DFT results

According to DFT (r2SCAN), Ti₂TaSn [No. 63] has an α²F-weighted log-average phonon energy from r2SCAN of 18.4 meV, a λ_L (clean limit, r2SCAN) of 78 nm, a r2SCAN superconducting coherence length in the clean limit of 213 nm, a spread of SC gap Δ(k) over the FS, r2SCAN of 31 % and a λ⟨ω²⟩ (r2SCAN) of 236 meV². At the DFT (r2SCAN) level, Pd3B [Pnma] shows an α²F-weighted log-average phonon energy from r2SCAN of 17.4 meV and a λ⟨ω²⟩ (r2SCAN) of 200 meV². According to DFT (r2SCAN), Pr3Re2N6 [I4/mmm] has an α²F-weighted log-average phonon energy from r2SCAN of 10.7 meV, a λ_L (clean limit, r2SCAN) of 71 nm, a r2SCAN superconducting coherence length in the clean limit of 17 nm, a spread of SC gap Δ(k) over the FS, r2SCAN of 65 % and a λ⟨ω²⟩ (r2SCAN) of 940 meV². At the DFT (r2SCAN) level, Ti₄ZnGa₅ [No. 83] shows an α²F-weighted log-average phonon energy from r2SCAN of 21.1 meV and a λ⟨ω²⟩ (r2SCAN) of 158 meV².